Computed values

MnBi, (10-10)-oriented film, about 11 Å thick, with As for the outermost Bi / DFT (PBE) / density of states within about 0.2 eV of the Fermi level: 0.476 states/eV per atom / spin polarisation near the Fermi level: -3.58 % / largest spin moment on one atom: 3.636 μB
Nb2SC (Imm2) / BLYP / density of states within about 0.2 eV of the Fermi level: 0.256 states/eV per atom / mean Fermi velocity: 2.953 10⁵ m/s
FeNiB2 (100) (Pmn2_1), 7.7 Å film / RPBE (remark: doubtful) / density of states within about 0.2 eV of the Fermi level: 0.513 states/eV per atom
Mn (Fm-3m) / r2SCAN meta-GGA / density of states within about 0.2 eV of the Fermi level: 1.312 states/eV per atom / mean Fermi velocity: 4.262 10⁵ m/s
Ca2AgSi (Amm2) / DFT (PBE) / density of states within about 0.2 eV of the Fermi level: 0.610 states/eV per atom / mean Fermi velocity: 3.742 10⁵ m/s
Co3Cu (111) (Pm-3m), 8.2 Å film / PW91 (remark: doubtful) / density of states within about 0.2 eV of the Fermi level: 0.996 states/eV per atom / spin polarisation near the Fermi level: -64.08 %
AgCd (Pm-3m), (110) surface, 4.7 Å film / r2SCAN+D3(BJ) (remark: doubtful) / density of states within about 0.2 eV of the Fermi level: 0.467 states/eV per atom
rocksalt ScP (001) (Fm-3m), 13.3 Å film / BLYP / density of states within about 0.2 eV of the Fermi level: 0.112 states/eV per atom
BeOs2Si (Fm-3m), (110) surface, 6.1 Å film / DFT (PBEsol) / density of states within about 0.2 eV of the Fermi level: 0.775 states/eV per atom
MnP-type NiSi (Pnma), (100) surface, 10.4 Å film / LDA (VWN) / density of states within about 0.2 eV of the Fermi level: 0.401 states/eV per atom
VWCN (11-20) (R3m), 9.1 Å film / r2SCAN meta-GGA / density of states within about 0.2 eV of the Fermi level: 0.567 states/eV per atom
Sr4In2PN (Amm2), (010) surface, 9.8 Å film / DFT (PBE) (remark: doubtful) / density of states within about 0.2 eV of the Fermi level: 0.484 states/eV per atom
Sr3CrN3 (0001) (P6_3/m), 13.1 Å film / PW91 (remark: doubtful) / density of states within about 0.2 eV of the Fermi level: 0.224 states/eV per atom
rutile VO2 (001), 7.0 Å film / WC / density of states within about 0.2 eV of the Fermi level: 0.495 states/eV per atom / spin polarisation near the Fermi level: 79.63 % / largest spin moment on one atom: 0.822 μB
ZrTe2 (P-3m1) / rSCAN / density of states within about 0.2 eV of the Fermi level: 0.282 states/eV per atom / mean Fermi velocity: 5.300 10⁵ m/s
TiAl4 (C2/m), (100) surface, 7.2 Å film / DFT (PBE) / density of states within about 0.2 eV of the Fermi level: 0.737 states/eV per atom
In6Al (C2/m) / r2SCAN+D3(BJ)-ATM / density of states within about 0.2 eV of the Fermi level: 0.429 states/eV per atom
PtNiAl2 (Pmn21), (100) surface, 8.2 Å film / r2SCAN meta-GGA / density of states within about 0.2 eV of the Fermi level: 0.397 states/eV per atom
rocksalt SnAs (001), 8.6 Å film / WC (remark: doubtful) / density of states within about 0.2 eV of the Fermi level: 0.584 states/eV per atom
TaAsP (010) (C2/m), 5.0 Å film / r2SCAN meta-GGA / density of states within about 0.2 eV of the Fermi level: 0.617 states/eV per atom
Ni2TlS2 (I4/mmm), (101) surface, 3.6 Å film / DFT (PBEsol) / density of states within about 0.2 eV of the Fermi level: 0.649 states/eV per atom
Nb2WMo2 (001) (C2/m), 8.2 Å film / DFT-LDA / density of states within about 0.2 eV of the Fermi level: 1.006 states/eV per atom
Co, (0001)-oriented film, about 8 Å thick, with Pd for the outermost Co / DFT (PBEsol) / density of states within about 0.2 eV of the Fermi level: 0.992 states/eV per atom / spin polarisation near the Fermi level: -58.01 % / largest spin moment on one atom: 1.704 μB
HfMoC (11-20) (P3m1), 7.8 Å film / RPBE / density of states within about 0.2 eV of the Fermi level: 0.777 states/eV per atom